* cubic Al3InP4 in P-43m, point defect Cr(In), ordered alloy: DD-RSH-CAM nearest-neighbour Cr–P distance, charge state +1 2.40 Å, Cr off-site displacement, q = +1 0.02 Å, nearest-neighbour Cr–P distance, charge state 0 2.41 Å, Cr off-site displacement, q = 0 0.11 Å, nearest-neighbour Cr–P distance, charge state -1 2.46 Å, Cr off-site displacement, q = -1 0.00 Å